Simulation summary

When KNaV2W2O12 (space group Pc) is calculated with a learned potential, harmonic, on a structure that the potential relaxed and DFT didn't, the lowest Γ-point optical phonon frequency from a machine-learned potential (negative if imaginary) is -15 1/cm, the highest Γ-point phonon frequency without LO-TO splitting (machine-learning potential) is 995 1/cm, the MLIP-predicted frequency of the softest cell-doubling mode (negative for an unstable mode) is 17 1/cm and the highest phonon wavenumber calculated with a machine-learning force field is 1025 1/cm. When Cs5SiBiAs2 (space group Pnma) is calculated with DFT (r2SCAN), the formation enthalpy is -0.56 eV atom⁻¹.